Computed values

Q: What does rev-vdW-DF2 give for the reaction CH$_2$CN* + O* → CHCN* + OH* on the Co(0001) surface (remark: this method missed its lab check)?
A: The E$_{act}$ vs. separately adsorbed reactants is 1.21 eV.

Task: estimate the HSE06-D3(BJ)//r²SCAN+rVV10 result for the etch step (*Si)3SiCl + H2O(g) → (*Si)2SiCl(OH) + *SiH (H2O breaking the Si-Si back bond) on Si(111):H (1 H per top Si) (supercell cross-section 1.15 nm²) (remark: r2SCAN+rVV10 missed its lab check on barriers).
Answer: forward barrier from the adsorbed state 2.13 eV, energy of the transition state with respect to the infinitely separated reactants 1.97 eV and reverse activation barrier 1.75 eV

Q: What does PBEsol ΔSCF on r²SCAN geometries give for In$_{\mathrm{Al}}$ in alpha-Al$_2$O$_3$ [R-3c] (charge 0, atom: Al with 6 O at 1.86 to 1.96 Å, 3.7 Å from the defect) (remark: such values missed their lab check, which had only other elements)?
A: The Al 2p core-electron binding energy shift (ΔCEBE) relative to the pristine lattice is 0.05 eV.

Task: estimate the r2SCAN result for a Zn atom (bonded to 4 O; 3.80 Å from the defect) at an O vacancy holding one H (charge +1; as H on metal; the missing O was bonded to 4 In; nearest metals In at 2.1 Å, In at 2.2 Å, In at 2.8 Å, Zn at 3.2 Å and In at 3.2 Å) in a-InZnO (In:Zn = 1:1) (remark: not checked against measurements; a learned potential made the glass; includes a lasting rearrangement of the glass; without the cell's charged background, about 0.2 eV higher per unit of positive charge; with the core hole its sign may differ).
Answer: initial-state zinc 1s core-electron binding energy minus its mean value in the film without defects 0.01 eV and ΔE$_B$(Zn 1s, initial state) with respect to the same site in the defect-free cell -0.33 eV